Calculated properties

According to r2SCAN meta-GGA, ordered Mg<sub>0.25</sub>Cd<sub>0.75</sub>Te [P-43m] has a bulk modulus of 40 GPa.